[TASK] an O vacancy with added S near the interface of amorphous HfO2 on amorphous In2O3, 2.0 Å into the amorphous HfO2 from interface 1 (remark: one site in one model; includes a wider rearrangement of the stack; the same calculation in HSE06 missed its lab check): thermodynamic transition level ε(+6/+2) relative to the valence band maximum of amorphous In2O3 = 1.17 eV